DFT results

- BiEu2Li2Sb (space group P21/m, no. 11): DFT (r2SCAN) calculated energy band gap 0.00 eV